First-principles data

* CuMnS2 [No. 8]: r²SCAN shear modulus μ 31 GPa, Young modulus 81 GPa
* Sc2Hf5NbN8 [P4/mmm]: r²SCAN density ρ 10.81 g/cm3, E_compound − E_competing phases 41 meV atom⁻¹, cohesive energy 7.20 eV per atom, density of states at the Fermi level 0.30 per eV per atom
* CsRbLa2Th2Ti2O12 [No. 51]: r²SCAN shear modulus μ 43 GPa, Young modulus 109 GPa
* CuAl2-type dichromium boride (321) surface, without spin polarization: r²SCAN surface energy σ 3.90 J/m²